{"formula": "orthorhombic Cu1 Fe1 Ga4 Mg2", "sg": "#38", "xc": "r²SCAN", "slope of ln(magnetic moment) vs. ln(volume)": 1.09, "bulk modulus B [GPa]": 82.8}
{"formula": "V2Rh3Ir3", "sg": "Pmmm", "xc": "r²SCAN", "N(EF) [per eV per atom]": 0.46}
{"formula": "tetragonal Ca1 H1 I1", "sg": "#129", "xc": "r2SCAN+rVV10", "shear modulus G [GPa]": 17.3, "modulus of elasticity [GPa]": 42.1, "transverse contraction ratio": 0.21, "crystal density [g/cm^3]": 3.97, "bulk modulus B [GPa]": 21.0, "universal elastic anisotropy index": 1.6, "measured": "density 3.65 g/cm³ (PbClF type, 298 K)"}
{"formula": "monoclinic Cu1 F6 Pd1 Zn1", "sg": "#15", "xc": "r2SCAN+U", "magnetization M [μ_B/atom]": 0.11}